Relaxed structures from a DFT study of interstitial Ag at the Te core of the Frank partial of interstitial type in CdTe (F-43m)

They can include metastable forms and reference structures, such as a clean host or a free molecule. Learned potentials proposed many of the starting structures, and made any amorphous part.

Carriers that the clean core traps (312 Cd and 312 Te atoms, charge +2), relaxed in r2SCAN:
624
Lattice="24.1519 -24.6526 0.0031 23.9229 24.6526 -0.1369 0 0 18.5481" pbc="T T T"
Cd 33.572 0.404 -0.059
Cd 41.63 2.285 -0.077
Te 33.53 3.344 -0.072
Cd 28.014 4.239 -0.054
Cd 35.83 5.074 -0.057
Te 19.856 7.133 -0.054
Te 28.036 7.092 -0.083
Cd 22.58 8.004 -0.07
Cd 30.703 8.118 -0.109
Te 22.673 10.856 -0.088
Cd 25.365 11.786 -0.103
Cd 17.408 12.175 -0.067
Te 17.388 15.01 -0.093
Te 27.918 -15.61 -0.028
Cd 30.609 -14.754 -0.021
Te 14.687 -12.528 0.005
Te 30.626 -11.935 -0.026
Te 22.633 -11.828 -0.028
Cd 17.255 -11.255 -0.012
Cd 33.393 -11.337 -0.026
Cd 25.302 -10.846 -0.03
Te 33.358 -8.477 -0.028
Te 17.362 -8.412 -0.01
Cd 12.053 -8.164 0.017
Te 25.345 -8.006 -0.031
Cd 36.133 -7.954 -0.019
Cd 19.94 -7.164 -0.024
Cd 28.045 -7.102 -0.03
Te 12.225 -5.337 0.047
Cd 6.77 -5.11 0.01
Te 36.085 -5.056 0.015
Te 19.969 -4.304 -0.022
Te 28.114 -4.25 -0.028
Cd 30.846 -3.418 -0.023
Cd 22.643 -3.306 -0.027
Te 6.715 -2.289 -0.001
Te 30.874 -0.529 0.002
Te 22.619 -0.45 -0.031
Cd 17.05 0.314 -0.028
Cd 25.337 0.461 -0.025
Te 17.006 3.326 0.025
Te 25.3 3.312 -0.047
Cd 19.735 4.249 -0.029
Te 11.844 8.564 0.027
Cd 14.684 8.774 -0.022
Te 14.626 11.648 -0.038
Cd 11.812 5.806 0.297
Cd 37.74 1.97 1.084
Cd 40.564 -1.412 2.018
Te 8.057 1.557 2.006
Te 43.165 -2.373 2.126
Cd 13.663 -1.03 2.092
Cd 45.479 2.395 2.14
Te 40.25 -5.82 2.2
Cd 43.008 -5.187 2.178
Te 16.008 -4.684 2.236
Cd 8.061 -1.24 2.226
Te 40.328 1.368 2.231
Cd 5.356 2.397 2.179
Te 12.847 4.118 2.238
Cd 32.108 4.304 2.242
Te 37.371 4.487 2.237
Cd 39.932 5.761 2.155
Te 32.094 7.196 2.208
Cd 26.654 8.017 2.235
Cd 34.548 8.691 2.156
Te 26.725 10.865 2.215
Te 34.686 11.531 2.181
Cd 21.371 11.849 2.232
Cd 29.388 11.893 2.199
Te 21.415 14.688 2.208
Te 29.457 14.746 2.187
Cd 24.106 15.59 2.197
Cd 16.087 16.007 2.226
Cd 32.043 15.955 2.183
Te 24.113 18.425 2.174
Cd 26.765 19.408 2.176
Cd 24.141 23.224 2.152
Te 24.185 -23.26 2.274
Te 21.374 -19.449 2.297
Te 29.189 -19.443 2.272
Cd 24.003 -18.419 2.29
Te 16 -16.081 2.311
Te 31.913 -15.743 2.285
Te 23.953 -15.597 2.291
Cd 18.601 -14.906 2.298
Cd 26.612 -14.626 2.286
Te 34.679 -12.34 2.317
Te 18.654 -12.076 2.301
Cd 13.288 -11.753 2.326
Te 26.634 -11.797 2.29
Cd 21.267 -10.927 2.292
Cd 29.333 -10.918 2.29
Te 37.426 -9.042 2.294
Te 21.315 -8.081 2.292
Te 29.374 -8.08 2.29
Cd 15.948 -7.54 2.278
Cd 32.123 -7.341 2.287
Cd 23.984 -7.079 2.29
Te 8.228 -5.867 2.304
Te 32.166 -4.462 2.296
Te 24.035 -4.23 2.286
Cd 34.944 -3.796 2.347
Cd 18.564 -3.397 2.297
Cd 26.739 -3.311 2.292
Te 2.849 -2.406 2.315
Te 34.953 -0.819 2.322
Te 18.501 -0.512 2.296
Te 26.757 -0.458 2.291
Cd 29.475 0.448 2.318
Cd 21.204 0.47 2.284
Te 21.156 3.331 2.288
Te 29.426 3.308 2.266
Cd 23.891 4.223 2.275
Cd 15.637 4.59 2.269
Cd 7.685 6.101 2.277
Te 23.953 7.074 2.25
Te 15.828 7.511 2.283
Cd 18.583 8.211 2.265
Te 18.639 11.071 2.252
Cd 13.334 12.737 2.282
Te 13.429 -8.915 2.354
Cd 10.803 -4.606 2.363
Cd 10.528 9.485 2.378
Te 10.87 -1.767 2.466
Cd 37.129 -0.071 4.049
Te 39.113 -2.085 4.348
Cd 11.769 5.482 4.446
Cd 38.909 -4.885 4.519
Cd 44.422 -1.428 4.454
Te 3.985 1.44 4.48
Te 44.256 1.379 4.465
Cd 8.957 2.365 4.534
Te 41.365 5.069 4.484
Te 35.96 7.917 4.472
Cd 30.704 8.119 4.527
Cd 38.49 9.282 4.493
Te 22.678 10.855 4.549
Te 30.76 10.988 4.517
Cd 25.37 11.791 4.534
Cd 33.292 12.326 4.502
Te 25.431 14.636 4.513
Te 17.372 14.987 4.546
Cd 28.092 15.636 4.505
Cd 20.122 15.677 4.526
Te 20.14 18.501 4.497
Te 28.112 18.478 4.485
Cd 22.823 19.397 4.495
Te 22.885 22.231 4.468
Cd 25.49 -22.238 4.55
Te 25.288 -19.415 4.6
Cd 20.065 -18.524 4.621
Cd 27.928 -18.436 4.591
Te 19.996 -15.717 4.619
Te 27.913 -15.616 4.598
Cd 30.599 -14.754 4.584
Cd 22.629 -14.653 4.612
Te 14.698 -12.536 4.633
Te 30.624 -11.934 4.606
Te 22.632 -11.823 4.614
Cd 33.384 -11.302 4.633
Cd 17.254 -11.234 4.609
Cd 25.302 -10.845 4.611
Te 9.505 -9.487 4.645
Te 33.357 -8.453 4.614
Te 17.345 -8.39 4.595
Te 25.346 -8.005 4.611
Cd 36.137 -7.949 4.617
Cd 19.936 -7.176 4.609
Cd 28.047 -7.102 4.612
Cd 6.801 -5.08 4.599
Te 19.977 -4.316 4.597
Te 28.113 -4.25 4.613
Cd 14.695 -3.937 4.627
Cd 30.847 -3.421 4.614
Cd 22.649 -3.307 4.601
Te 6.835 -2.248 4.567
Cd 4.156 -1.378 4.605
Te 22.629 -0.452 4.594
Te 30.873 -0.531 4.641
Cd 17.101 0.408 4.623
Cd 33.571 0.404 4.579
Cd 25.345 0.461 4.606
Cd 41.612 2.285 4.581
Te 25.306 3.312 4.593
Te 33.53 3.345 4.564
Te 16.96 3.364 4.586
Cd 19.716 4.249 4.597
Cd 28.018 4.24 4.584
Cd 35.828 5.08 4.578
Te 8.96 5.17 4.601
Te 19.855 7.132 4.585
Te 28.037 7.093 4.552
Cd 22.581 8.002 4.571
Te 11.828 8.327 4.631
Cd 14.637 8.74 4.586
Te 14.591 11.61 4.601
Cd 17.374 12.149 4.566
Cd 12.03 -8.123 4.673
Te 12.142 -5.288 4.75
Te 36.089 -5.05 4.653
Te 14.58 -1.081 4.68
Te 11.697 1.76 4.94
Cd 11.558 -1.099 5.092
Cd 37.72 1.982 5.69
Cd 40.555 -1.411 6.662
Te 40.243 -5.822 6.836
Cd 43 -5.187 6.817
Te 43.154 -2.374 6.772
Te 7.658 1.394 6.797
Cd 45.537 2.384 6.765
Cd 39.927 5.769 6.795
Te 32.092 7.194 6.846
Cd 34.549 8.682 6.795
Te 34.687 11.522 6.818
Cd 29.387 11.891 6.836
Te 21.417 14.685 6.842
Te 29.449 14.743 6.827
Cd 24.108 15.589 6.83
Cd 32.027 15.966 6.821
Te 24.13 18.425 6.807
Cd 26.785 19.412 6.802
Cd 24.168 23.239 6.767
Te 24.256 -23.242 6.891
Te 21.382 -19.459 6.932
Te 29.192 -19.398 6.922
Cd 24.006 -18.423 6.916
Te 31.896 -15.7 6.916
Te 23.961 -15.601 6.926
Cd 18.593 -14.892 6.932
Cd 26.624 -14.635 6.923
Te 34.684 -12.384 6.928
Te 18.642 -12.062 6.932
Te 26.635 -11.805 6.927
Cd 21.26 -10.924 6.932
Cd 29.334 -10.927 6.927
Te 37.421 -9.046 6.93
Te 21.309 -8.078 6.931
Te 29.377 -8.086 6.929
Cd 15.976 -7.604 6.942
Cd 32.122 -7.332 6.935
Cd 23.979 -7.075 6.927
Te 16.094 -4.754 6.929
Te 32.169 -4.456 6.935
Te 24.026 -4.226 6.926
Cd 18.61 -3.384 6.917
Cd 26.731 -3.31 6.93
Te 2.878 -2.398 6.907
Te 18.544 -0.506 6.919
Te 26.75 -0.457 6.932
Cd 21.233 0.476 6.912
Te 40.295 1.367 6.877
Cd 5.055 2.447 6.878
Te 21.149 3.336 6.915
Te 29.427 3.307 6.904
Cd 23.884 4.225 6.907
Cd 32.108 4.302 6.879
Te 37.368 4.49 6.871
Cd 7.702 6.16 6.907
Te 23.957 7.075 6.888
Te 15.803 7.496 6.919
Cd 26.657 8.017 6.871
Cd 18.577 8.207 6.902
Cd 10.529 9.42 6.921
Te 26.724 10.865 6.853
Te 18.631 11.065 6.885
Cd 21.366 11.844 6.865
Cd 13.33 12.735 6.923
Cd 16.082 16.005 6.862
Te 15.995 -16.073 6.952
Cd 13.292 -11.775 6.951
Te 13.442 -8.941 6.969
Te 8.166 -5.857 6.95
Cd 34.948 -3.792 6.985
Cd 8.075 -1.417 6.954
Te 34.961 -0.813 6.959
Cd 29.469 0.446 6.955
Cd 15.898 4.541 6.976
Cd 10.694 -4.528 7.079
Te 12.968 4.727 7.1
Te 10.747 -1.76 7.606
Te 11.996 2.148 7.646
Cd 37.132 -0.065 8.693
Te 14.533 -0.913 8.819
Cd 9.195 2.531 8.803
Te 39.107 -2.091 8.99
Cd 44.443 -1.429 9.085
Te 44.273 1.379 9.081
Te 41.369 5.068 9.116
Te 35.962 7.914 9.113
Cd 38.486 9.291 9.136
Cd 33.291 12.326 9.136
Cd 28.08 15.624 9.145
Te 20.153 18.512 9.13
Te 28.081 18.463 9.133
Cd 22.836 19.406 9.122
Te 22.912 22.239 9.087
Cd 25.435 -22.224 9.25
Te 25.275 -19.403 9.242
Cd 20.068 -18.521 9.25
Cd 27.916 -18.428 9.242
Te 19.994 -15.714 9.248
Te 27.918 -15.61 9.246
Cd 22.629 -14.658 9.243
Te 30.626 -11.935 9.248
Te 22.633 -11.828 9.247
Cd 33.393 -11.337 9.249
Cd 25.302 -10.846 9.244
Te 33.358 -8.477 9.246
Te 25.345 -8.006 9.244
Cd 28.045 -7.102 9.244
Cd 38.906 -4.892 9.16
Te 28.114 -4.25 9.246
Cd 14.67 -3.755 9.157
Cd 22.643 -3.306 9.248
Te 22.619 -0.45 9.243
Cd 17.051 0.313 9.245
Cd 33.572 0.404 9.215
Cd 25.337 0.461 9.249
Te 3.913 1.428 9.228
Cd 41.629 2.284 9.196
Te 25.3 3.312 9.227
Te 33.53 3.344 9.202
Cd 19.735 4.25 9.245
Cd 28.014 4.239 9.22
Cd 35.83 5.074 9.217
Te 9.04 5.269 9.217
Te 19.856 7.133 9.22
Te 28.036 7.092 9.191
Cd 22.58 8.004 9.204
Cd 30.703 8.118 9.165
Te 22.673 10.856 9.186
Te 30.76 10.987 9.154
Te 14.626 11.648 9.236
Cd 25.365 11.786 9.171
Cd 17.408 12.175 9.207
Te 25.42 14.63 9.152
Te 17.388 15.01 9.181
Cd 20.139 15.689 9.16
Cd 30.608 -14.754 9.252
Te 14.686 -12.528 9.28
Cd 17.255 -11.256 9.262
Te 9.508 -9.488 9.27
Te 17.362 -8.413 9.264
Cd 12.053 -8.165 9.292
Cd 36.133 -7.953 9.255
Cd 19.939 -7.163 9.251
Te 12.226 -5.338 9.321
Cd 6.77 -5.109 9.284
Te 36.085 -5.055 9.29
Te 19.969 -4.304 9.254
Cd 30.846 -3.418 9.251
Te 6.715 -2.289 9.273
Cd 4.059 -1.39 9.259
Te 30.874 -0.529 9.276
Te 17.006 3.326 9.299
Te 11.844 8.563 9.301
Cd 14.684 8.773 9.251
Cd 11.812 5.803 9.571
Cd 37.739 1.968 10.358
Cd 40.564 -1.412 11.292
Te 8.057 1.556 11.281
Te 43.165 -2.374 11.4
Cd 13.664 -1.032 11.365
Cd 45.479 2.395 11.414
Cd 39.931 5.76 11.429
Cd 34.548 8.69 11.43
Te 24.113 18.425 11.448
Cd 24.14 23.224 11.426
Te 24.185 -23.26 11.548
Te 29.189 -19.444 11.546
Te 40.25 -5.82 11.474
Cd 43.008 -5.187 11.452
Te 16.008 -4.684 11.51
Cd 8.064 -1.242 11.499
Te 40.327 1.368 11.505
Cd 5.356 2.396 11.453
Te 29.426 3.308 11.54
Te 12.847 4.114 11.511
Cd 23.891 4.223 11.549
Cd 32.107 4.304 11.516
Te 37.37 4.486 11.51
Cd 15.636 4.59 11.541
Te 23.953 7.074 11.524
Te 32.094 7.196 11.483
Cd 26.654 8.017 11.509
Cd 18.583 8.211 11.539
Te 26.725 10.865 11.489
Te 18.638 11.071 11.526
Te 34.686 11.531 11.455
Cd 21.37 11.849 11.507
Cd 29.388 11.893 11.473
Te 21.415 14.688 11.482
Te 29.457 14.746 11.461
Cd 24.106 15.59 11.471
Cd 16.087 16.007 11.5
Cd 32.043 15.956 11.457
Cd 26.766 19.408 11.45
Te 21.373 -19.449 11.571
Cd 24.003 -18.419 11.564
Te 16 -16.081 11.585
Te 31.913 -15.742 11.559
Te 23.954 -15.597 11.565
Cd 18.6 -14.906 11.572
Cd 26.613 -14.626 11.56
Te 34.679 -12.341 11.592
Te 18.654 -12.076 11.576
Cd 13.287 -11.753 11.601
Te 26.634 -11.797 11.564
Cd 21.266 -10.927 11.566
Cd 29.334 -10.918 11.565
Te 37.426 -9.042 11.568
Te 13.429 -8.915 11.629
Te 21.315 -8.081 11.566
Te 29.374 -8.08 11.564
Cd 15.947 -7.541 11.551
Cd 32.123 -7.34 11.561
Cd 23.984 -7.079 11.565
Te 8.227 -5.867 11.578
Cd 10.802 -4.605 11.635
Te 32.167 -4.461 11.57
Te 24.035 -4.23 11.561
Cd 34.945 -3.795 11.621
Cd 18.563 -3.397 11.572
Cd 26.739 -3.312 11.566
Te 2.848 -2.406 11.589
Te 34.955 -0.817 11.597
Te 18.5 -0.512 11.571
Te 26.756 -0.458 11.566
Cd 29.474 0.448 11.592
Cd 21.203 0.469 11.557
Te 21.156 3.33 11.562
Cd 7.685 6.103 11.552
Te 15.828 7.51 11.557
Cd 13.335 12.736 11.556
Te 10.871 -1.767 11.743
Cd 10.528 9.484 11.651
Cd 37.128 -0.073 13.329
Te 39.114 -2.086 13.622
Cd 44.421 -1.428 13.729
Te 44.256 1.379 13.739
Cd 11.769 5.479 13.719
Te 35.96 7.916 13.746
Te 22.885 22.231 13.743
Cd 25.49 -22.237 13.824
Cd 38.909 -4.886 13.794
Te 6.834 -2.248 13.84
Te 3.985 1.441 13.755
Cd 8.956 2.365 13.809
Te 33.53 3.345 13.838
Te 41.364 5.069 13.758
Te 28.037 7.093 13.826
Cd 22.581 8.003 13.845
Cd 30.704 8.119 13.801
Cd 38.49 9.282 13.767
Te 22.679 10.856 13.823
Te 30.759 10.988 13.792
Cd 25.37 11.792 13.808
Cd 17.374 12.148 13.84
Cd 33.291 12.326 13.776
Te 25.431 14.636 13.787
Te 17.372 14.987 13.82
Cd 28.092 15.636 13.779
Cd 20.122 15.676 13.8
Te 20.141 18.501 13.771
Te 28.112 18.478 13.759
Cd 22.823 19.396 13.769
Te 25.288 -19.415 13.874
Cd 20.064 -18.524 13.895
Cd 27.928 -18.436 13.865
Te 19.996 -15.717 13.893
Te 27.913 -15.617 13.872
Cd 30.599 -14.754 13.859
Cd 22.629 -14.653 13.886
Te 14.698 -12.536 13.908
Te 30.624 -11.934 13.881
Te 22.632 -11.824 13.888
Cd 33.384 -11.302 13.907
Cd 17.254 -11.234 13.884
Cd 25.302 -10.845 13.885
Te 9.506 -9.487 13.919
Te 33.357 -8.453 13.888
Te 17.344 -8.389 13.869
Cd 12.03 -8.122 13.948
Te 25.346 -8.005 13.885
Cd 36.137 -7.949 13.891
Cd 19.936 -7.176 13.883
Cd 28.047 -7.102 13.886
Cd 6.801 -5.079 13.873
Te 36.089 -5.05 13.926
Te 19.977 -4.316 13.872
Te 28.113 -4.25 13.887
Cd 14.692 -3.937 13.901
Cd 30.847 -3.421 13.888
Cd 22.649 -3.307 13.875
Cd 4.155 -1.377 13.878
Te 22.628 -0.452 13.868
Te 30.872 -0.531 13.915
Cd 17.103 0.414 13.898
Cd 33.57 0.404 13.853
Cd 25.344 0.461 13.88
Cd 41.613 2.285 13.854
Te 25.305 3.312 13.867
Te 16.96 3.367 13.86
Cd 28.018 4.24 13.858
Cd 19.717 4.25 13.871
Cd 35.828 5.079 13.852
Te 8.96 5.17 13.875
Te 19.855 7.133 13.859
Te 11.827 8.325 13.904
Cd 14.636 8.739 13.86
Te 14.591 11.609 13.875
Te 12.139 -5.288 14.023
Te 14.581 -1.079 13.953
Te 11.697 1.765 14.216
Cd 11.565 -1.095 14.368
Cd 37.722 1.98 14.97
Cd 40.555 -1.412 15.937
Te 43.155 -2.374 16.046
Cd 45.537 2.384 16.039
Cd 24.168 23.239 16.041
Te 40.243 -5.822 16.11
Cd 43 -5.188 16.091
Te 7.658 1.395 16.073
Te 37.368 4.49 16.145
Cd 39.927 5.768 16.07
Te 32.092 7.194 16.12
Cd 26.657 8.017 16.145
Cd 34.549 8.682 16.069
Te 26.725 10.865 16.127
Te 34.687 11.522 16.092
Cd 21.366 11.844 16.139
Cd 29.387 11.892 16.11
Te 21.416 14.685 16.116
Te 29.45 14.744 16.101
Cd 24.108 15.589 16.104
Cd 16.082 16.005 16.136
Cd 32.028 15.966 16.095
Te 24.13 18.425 16.081
Cd 26.786 19.412 16.075
Te 24.256 -23.242 16.165
Te 21.381 -19.459 16.206
Te 29.193 -19.397 16.196
Cd 24.006 -18.423 16.19
Te 15.995 -16.073 16.226
Te 31.896 -15.701 16.19
Te 23.961 -15.601 16.2
Cd 18.593 -14.892 16.206
Cd 26.624 -14.635 16.197
Te 34.684 -12.384 16.202
Te 18.642 -12.061 16.206
Cd 13.292 -11.774 16.225
Te 26.635 -11.805 16.201
Cd 21.261 -10.924 16.206
Cd 29.334 -10.927 16.202
Te 37.421 -9.046 16.204
Te 13.443 -8.94 16.243
Te 21.309 -8.078 16.205
Te 29.377 -8.086 16.203
Cd 15.977 -7.603 16.216
Cd 32.122 -7.332 16.209
Cd 23.979 -7.075 16.201
Te 8.166 -5.856 16.224
Te 16.093 -4.753 16.202
Te 32.169 -4.456 16.209
Te 24.026 -4.226 16.2
Cd 18.608 -3.383 16.19
Cd 26.732 -3.31 16.204
Te 2.878 -2.398 16.181
Cd 8.072 -1.416 16.227
Te 34.961 -0.813 16.233
Te 18.543 -0.506 16.193
Te 26.75 -0.457 16.205
Cd 29.469 0.446 16.229
Cd 21.232 0.475 16.187
Te 40.298 1.366 16.151
Cd 5.056 2.448 16.152
Te 21.149 3.336 16.19
Te 29.426 3.307 16.178
Cd 23.884 4.225 16.181
Cd 32.108 4.303 16.154
Cd 7.703 6.16 16.181
Te 23.957 7.075 16.162
Te 15.802 7.496 16.193
Cd 18.576 8.207 16.176
Cd 10.53 9.421 16.194
Te 18.631 11.065 16.159
Cd 13.33 12.735 16.197
Cd 34.948 -3.792 16.259
Cd 15.899 4.542 16.251
Cd 10.694 -4.527 16.353
Te 12.97 4.73 16.375
Te 10.745 -1.759 16.878
Te 12.001 2.15 16.923
Cd 37.129 -0.064 17.971
Te 14.532 -0.913 18.094
Cd 9.199 2.53 18.077
Te 39.105 -2.09 18.265
Cd 38.906 -4.891 18.434
Cd 14.67 -3.755 18.431
Cd 44.444 -1.429 18.36
Te 44.274 1.379 18.355
Te 41.37 5.069 18.39
Te 35.962 7.914 18.386
Cd 38.486 9.291 18.41
Te 30.76 10.987 18.428
Cd 33.291 12.327 18.409
Te 25.42 14.63 18.426
Cd 28.08 15.624 18.419
Cd 20.139 15.689 18.434
Te 20.153 18.512 18.404
Te 28.081 18.463 18.407
Cd 22.836 19.406 18.396
Te 22.912 22.239 18.362
Cd 25.435 -22.224 18.524
Te 25.275 -19.404 18.516
Cd 20.069 -18.521 18.524
Cd 27.916 -18.427 18.516
Te 19.994 -15.714 18.521
Cd 22.629 -14.658 18.517
Te 9.509 -9.488 18.544
Cd 4.059 -1.391 18.533
Te 3.913 1.427 18.502
Te 9.041 5.269 18.491
